First-principles data

[r2SCAN+rVV10] intermetallic LuCuIn [P-62m, no. 189]: total magnetic moment per atom = 0.0 μB/atom
[HSE06] hafnium aluminum nitride Hf3Al3N [Fd-3m, no. 227]: theoretical bandgap = 0.0 eV